## Ca2TaPt3Ge4 (P-4m2)
DFT (r2SCAN) results
worst-axis ρ0λ: 110 ×10⁻¹⁶ Ω m²

## AlAm3O5 (I4/mcm)
DFT (r2SCAN) results
worst-axis ρ0λ: 144 ×10⁻¹⁶ Ω m²
current spin polarisation P: 100 %